Calculated properties

Calculations on the recoil ejection of SiBr from the surface of Si(100)-(2×1), with one H on each dimer atom, then modified (H replaced by Br: 6.8 per nm²) (kick along the outward normal to the group SiBr as a whole, which has 3 Si-Si bonds to the surface and whose Si lies 2.10 Å below the highest atom, 1.18 nm² cell at 0 K, one trajectory after a recoil of 16.44 eV) with r2SCAN molecular dynamics yield a peak restoring force F_max on SiBr of 4.71 eV/Å, an outward normal displacement Δz of SiBr at the force maximum of 1.28 Å, an off-normal angle of the SiBr trajectory as it gets clear of the surface of 7 deg, a translational kinetic energy of SiBr parallel to the surface at the moment of escape of 0.09 eV, an internal (rotational + vibrational) kinetic energy of the ejected SiBr as it comes clear of 0.25 eV and a kinetic energy of the substrate when the SiBr group clears the surface of 0.94 eV.